Compound & Symmetry & System & Theory & Distance from indium to the furthest atom in its first coordination sphere [angstrom] & Strain perpendicular to the (001) plane [%] \\
\hline
In₅P₃AsSb & Cm & +0.75% biaxial strain in the (001) plane & r²SCAN & 2.810 & -0.673 \\